First-principles data

DFT-LDA gives a sheet of ZrTiSeS2O3 (remark: doubtful: it includes the strain energy of another functional's geometry) an energy of mixing from ZrTiSeS5 and ZrTiSeO5 as such sheets of 182.3 meV/atom.